r2SCAN+rVV10 gives one V atom on a free-standing pristine ZrS2 monolayer with the octahedral 1T structure (where it lands) (remark: the spin state depends on the k-mesh) a Hirshfeld atomic spin moment, V of 2.15 μ_B and a spin moment of the whole cell (N↑ − N↓) of 1 μ_B.